With r2SCAN+U, we obtain for MnPO4 [C2/c] a net magnetic moment of 0.7 μB/atom. With PBE, we obtain for MoNa₃O₃N [Pmn2₁] a net magnetic moment of 0.0 μB/atom.